LiCaN (space group No. 62) (element: Li, temperature: 600, vacancies: 2) was studied in PET-MAD corrected by r2SCAN, by classical dynamics, where its log Li-ion conductivity (or upper bound) at 600 K with 2% Li vacancies equals 0.04 log₁₀ of S/cm and its activation energy for Li diffusion with 2% Li vacancies from MD with a DFT-corrected potential equals 0.03 eV.